DFT results

1. tetragonal Mn₄Fe₈Co₃Ni (space group I4mm): GGA-PBEsol atomic volume 11 A^3/atom
2. trigonal Mg₂PCl (space group P3m1), (112̄0) facet, d_slab = 7.9 Å: GGA-PBE average nearest-neighbor distance 2.482 Å, slab thickness between the outermost nuclei 6.981 Å, shortest interatomic distance 2.448 Å
3. monoclinic BiSb₃Se₂Te₄ (space group Pm), 2D sheet, 2-layer stack: r2SCAN+D3(BJ) theoretical smallest valence-to-conduction band gap at the same k-point 0.555 eV
4. orthorhombic HfZrTiSiO₈ (space group Imm2): GGA-PBEsol mean bond length at the Si site for 6-fold coordination 1.837 Å
5. AgBiPI (space group R3m), (11-20) surface, 8.1 Å film: GGA-PBE ionisation energy 4.9 eV
6. LaBi3, (111) film, about 9 Å thick: r2SCAN+rVV10 work function 3.9 eV
7. ZB gallium arsenide, (110) facet, d_slab = 12.2 Å: HSE06@PBE EA 3.8 eV; vs measured: electron affinity = 4.07 eV (single crystal, (110) face, photoelectric threshold minus gap)
8. rhombohedral Zr₆CN₃ (space group R3), F atom occupying a N lattice site (F(N)) (site 3 of 3), substituted fraction x = 1/9: r²SCAN ΔE_sub -0.6 eV
9. trigonal CaBe₂CS (space group P3m1), ε_biaxial = +1.2%, strain plane (0001) in the ordered-cell basis: HSE theoretical maximum gap around the Fermi energy 2.083 eV, theoretical energy gap between occupied and unoccupied states 2.083 eV
10. w-BN (space group P63mc), Al substituting for B, 1 in 24: HSEsol theoretical maximum gap around the Fermi energy 6.447 eV, theoretical energy gap between occupied and unoccupied states 6.447 eV; vs measured: undoped BN (hexagonal (h-BN), P63/mmc): band gap = 5.8 eV (reflection)
11. hexagonal HfRe₂ (space group P6₃/mmc), (101̄0) facet, d_slab = 13.6 Å: r²SCAN density of electronic states g(E) within roughly 0.2 eV on either side of the Fermi level 0.667 states/eV per atom
12. cubic silicon diphosphide, (001) facet, d_slab = 5.7 Å: GGA-PBEsol average nearest-neighbor distance 2.234 Å, slab thickness between the outermost nuclei 4.447 Å, shortest interatomic distance 2.201 Å
13. wurtzite cadmium telluride, (112̄0) facet, d_slab = 9.4 Å: GGA-PBE ionisation energy 5.4 eV; vs measured: CdTe (F-43m): ionisation energy = 5.9 eV (photoemission threshold)
14. monoclinic sodium lanthanum tungstate (space group C2), neutral missing O atom (v(O)) (site 1 of 2), 24-atom supercell, elemental reference states: r²SCAN defect formation energy 5.7 eV
15. LaCuOS (space group P4/nmm), (100) surface, 6.0 Å film: GGA-PBE average nearest-neighbor distance 2.271 Å, slab thickness between the outermost nuclei 4.387 Å, shortest interatomic distance 2.226 Å
16. Li2TaNbO6 (space group R3): GGA-PBEsol theoretical bandgap 3.5 eV
17. tetragonal CdPb₃O₄ (space group P4mm), 2D sheet, 1L: rev-vdW-DF2 average nearest-neighbor distance 2.303 Å, out-of-plane distance between the outermost atoms 6.525 Å, unit-cell parameter a 4.131 Å
18. HfO2 (space group P42/nmc), Sn substituting for Hf, under +0.75% of biaxial strain in the (001) plane, 1 in 8: MACE-MPA-0 (machine-learned potential) ΔE_sub 6.2 eV
19. KNbO3 (space group P4mm), under +2.25% of biaxial strain in the (001) plane: DFT-LDA unit-cell parameter a 4.036 Å, length of lattice vector c 3.935 Å; vs measured: unstrained KNbO3 (tetragonal, P4mm): a = 3.997, c = 4.063 Å
20. Ti2HfMoC4 (space group P2/m), neutral Hf-on-Mo antisite, 32-atom cell: GGA-PBEsol density of electronic states g(E) within roughly 0.4 eV on either side of the Fermi level 0.319 states/eV per atom
21. HfZrSeS5, sheet: SevenNet-0 (machine-learned potential) E_f -1.2 eV per atom
22. LiPdGa2 (space group Fm-3m), (110) surface, 4.4 Å film: GGA-PBE surface energy 0.7 J m-2
23. WMoTe4 (space group Pm): optB88-vdW density of electronic states g(E) within roughly 0.4 eV on either side of the Fermi level 0.325 states/eV per atom
24. rhombohedral GST124 (space group R3m), 2D sheet, 1L: optB86b-vdW (remark: doubtful) ionisation energy 5.4 eV
25. orthorhombic PtCuAl₄ (space group Cmme), (110) facet, d_slab = 4.4 Å: GGA-PBEsol average nearest-neighbor distance 2.524 Å, slab thickness between the outermost nuclei 2.704 Å, shortest interatomic distance 2.488 Å
26. NiSi2 (space group Fm-3m), (110) surface, 7.7 Å film: GGA-PBE (remark: doubtful) density of electronic states g(E) within roughly 0.2 eV on either side of the Fermi level 0.266 states/eV per atom
27. orthorhombic Ru₂Si (space group Pnma): PET-OMAD-S (machine-learned potential) E_f -0.4 eV per atom
28. Hf2SSeTe2 (space group P3m1): PBE+D3(BJ) unit-cell parameter a 3.768 Å, length of lattice vector c 12.61 Å
29. triclinic Mg₄Ge₂SnSiN₈ (space group P1): PET-MAD-S 1.6 (machine-learned potential) E_f -0.8 eV per atom
30. Li3Cu2Cl5 (space group C2/m): GGA-PBE E_f -1.4 eV per atom
31. trigonal lithium niobate, (112̄0) facet, d_slab = 5.1 Å: HSE06@PBE EA 2.0 eV; vs measured: LiNbO3 (R3c): electron affinity = 1.5 eV
32. PbZrS₂F₂, 2D sheet: GGA-PBEsol theoretical maximum gap around the Fermi energy 1.968 eV, theoretical energy gap between occupied and unoccupied states 1.968 eV